Simulation summary

| Formula | Space group | System | Theory | Remark | Result |
|---|---|---|---|---|---|
| BeAg₂TiS₄ | I-42m | - | LDA | - | atomic volume 18.9 Å³ per atom |
| Al$_8$P$_3$As$_4$Sb | Pm, no. 6 | - | evGW0@r²SCAN | - | computed E$_g$ 1.59 eV |
| SrVF$_6$ | R$\bar{3}$m, no. 166 | - | SevenNet-0 (machine-learned potential) | without LO-TO splitting | top zone-centre optical mode 592 cm-1 |
| 1T-HfSe2 | P-3m1 | at 3 GPa | rev-vdW-DF2 | - | lowest ω$_{opt}$(Γ) (< 0 if imaginary) 101.7 cm-1 |
| BaB$_2$ZrO$_6$ | R$\bar{3}$, no. 148 | - | DSH | - | computed E$_g$ 8.08 eV |
| Ta3Pd2 | I4/mmm | -1% biaxial strain in the (001) plane | PBEsol | doubtful | E(ε) − E(0) 3.079 meV/atom |
| LaCu$_3$Al$_2$ | P6/mmm, no. 191 | - | PBEsol | - | (ρλ)_c 9.653 10⁻¹⁶ Ω m²; ν$_{VRH}$ 0.312; polycrystalline longitudinal sound velocity 4.949 km/s; transverse sound velocity v$_t$ of the polycrystalline aggregate 2.589 km/s; elastic-constant Debye temperature T$_D$ 339.0 K |
| Sc$_3$As$_2$Se | Immm, no. 71 | - | OFR2 | - | atomic volume 20.0 Å³ per atom |